rev-vdW-DF2//r2SCAN+rVV10 gives the reaction AlH2* + F* + H2(g) → AlH3* + HF(g) at a top Al atom (originally bonded to 3 O and 3 F) on fluorinated α-Al2O3(0001) with 15.3×10¹⁴ F/cm² (1.37 nm² supercell) (remark: not checked against measurements) a reaction energy of the ligand uptake step of 2.01 eV.
ωB97M-V//r2SCAN+rVV10 gives the reaction Al* + F* + Hhfac(g) → Al(hfac)* + HF(g) at the added Al atom (originally bonded to 5 F) on alpha-AlF3 (01-12) slab with one surplus AlF3 formula unit on the surface (1.92 nm² supercell) (remark: not checked against measurements; a state may be metastable) a reaction energy of the ligand uptake step of -0.64 eV.